First-principles data

[r2SCAN meta-GGA] Gd2S3-type O3Y2: ⟨q_Bader⟩(Y) = 2.18 e, ⟨q_Bader⟩(O) = -1.45 e
[r2SCAN meta-GGA] tetragonal Mn12Nb (I-4m2): ⟨q_Bader⟩(Nb) = 0.77 e, ⟨q_Bader⟩(Mn) = -0.06 e